Computed values

At the PBEsol level, MgHg2ZnTe4 [#115] (-1% uniaxial strain along [001]) shows a conduction-band effective mass of 0.04 m_e.

According to SCAN, LiSeAsS [Cm] (-0.5% biaxial strain in the (100) plane) (remark: doubtful) has a conduction-band effective mass of 0.11 m_e.

According to BLYP, BaAgPSe4 [#82] (remark: doubtful) has a conduction-band effective mass of 0.42 m_e.

At the r²SCAN level, Cd3Hg2ZnTe6 [#8] shows a conduction-band effective mass of 0.05 m_e.

At the PBEsol level, Ag2HfS2Se [C2/m] (+2% uniaxial strain along [010]) shows a conduction-band effective mass of 0.37 m_e.

According to PBEsol, Pb2Hf2ZrO8 [#12] (remark: doubtful) has a conduction-band effective mass of 1.27 m_e.

According to GLLB-SC, KNaTl2Cl8 [I-4] (-3% uniaxial strain along [100]) has a conduction-band effective mass of 0.69 m_e.

At the optB88-vdW level, C22H24S2 [P-1] (remark: doubtful) shows a conduction-band effective mass of 4.81 m_e.